Task: estimate the BLYP result for NiZnAl<sub>2</sub> (No. 11).
Answer: calculated energy gap 0.00 eV